Simulation summary

Calculations on CaPdPtGe₂ [I-4m2, tetragonal] with HSE12s+SOC yield a density of electronic states g(E) within roughly 0.2 eV on either side of the Fermi level of 0.413 states/eV per atom.

Calculations on MgNi₄P₂ [R-3m, rhombohedral] with PBEsol yield a density of electronic states g(E) within roughly 0.2 eV on either side of the Fermi level of 0.554 states/eV per atom.

With LDA, we obtain for a (001) film of Au2Cu3 (about 15 Å thick) a density of electronic states g(E) within roughly 0.2 eV on either side of the Fermi level of 0.284 states/eV per atom.

With r²SCAN+rVV10, we obtain for Pt₃Au₂Cu₄ [C2/m, monoclinic] a density of electronic states g(E) within roughly 0.2 eV on either side of the Fermi level of 0.379 states/eV per atom.